DFT results

Q: What does r²SCAN give for the (010) surface of orthorhombic K$_{2}$NaAlAs$_{2}$ (Ibam, no. 72)?
A: The ionization potential (IP) is 2.03 eV.

Q: What does r²SCAN give for triclinic Hf$_{7}$N$_{8}$ (P$\bar{1}$, no. 2)?
A: The bulk modulus K is 250 GPa.